First-principles data

amorphous SiO2 with 4.1 OH/nm², band of the antisymmetric C-H stretch of CH2 bonded to C and N (mixed with the antisymmetric C-H stretch of CH3 bonded to N; one mode per cell) at the reacting site after the step (O)2Hf(NEtMe)2* + H2O → (O)2Hf(NEtMe)(OH)* + HNEtMe (earlier: Hf(NEtMe)4 binds at O-H and loses NEtMe as HNEtMe, then the grafted group loses NEtMe as HNEtMe to another O-H), 1.5 nm² surface cell by PBEsol (remark: such values missed their lab check in r2SCAN+rVV10; one small patch, and a learned potential made the glass; the product may have lower forms) => harmonic wavenumber 2954 cm-1
OH-covered monoclinic HfO2(-111) (2.3 terminal OH nm⁻², 2.3 bridging OH nm⁻²), band of the Hf-O stretch of O bonded to Hf and Si (mixed with the bend of SiH bonded to Hf and two O; the lower in wavenumber of 2 such; one mode per cell) at the reacting site after the step O-H* + SiH3(NSi2H6) → O-SiH3* + disilazane, 1.3 nm² surface cell by PBEsol (remark: such values missed their lab check in r2SCAN+rVV10; the product may have lower forms; less sure, as it couples to atoms that were held) => harmonic wavenumber 433 cm-1
GaN, Ga-site Mn next to Ga-site Mg (Mn_{Ga}–Mg_{Ga}), charge -1, Cs symmetry, local vibrational mode: the highest of 4, mainly a stretch of N-Mg, in a phonon gap by HSE06 at r2SCAN's lattice (remark: its lab check passed, but had no case like this) => harmonic wavenumber 497 cm-1